DFT results

DFT-r2SCAN run on Au₃CuBa₂ [Fmmm, #69] finished: Fermi-level density of states g(EF) in the presence of SOC = 0.37 per eV per atom